DFT results

[r²SCAN] amorphous InGaZnO4 (cooled at 3 K/ps), O atom (neighbours Ga at 1.85 Å (which has 4 O), Zn at 1.96 Å (3 O), Zn at 1.99 Å (5 O); 2.73 Å from the defect) at an O vacancy (charge +1; the missing O was bonded to 1 In, 1 Ga and 1 Zn; nearest metals In at 1.8 Å, Ga at 2.2 Å, Zn at 2.2 Å, Zn at 2.8 Å and Ga at 3.0 Å) (remark: not checked against measurements; a learned potential made the glass; it may ionize in a larger cell; this form is never the stable one in HSE06): isotropic ¹⁷O hyperfine coupling = -80.0 MHz, principal ¹⁷O hyperfine value (smallest in size) = -72.0 MHz, principal ¹⁷O hyperfine value (middle in size) = -73.0 MHz, principal ¹⁷O hyperfine value (largest in size) = -96.0 MHz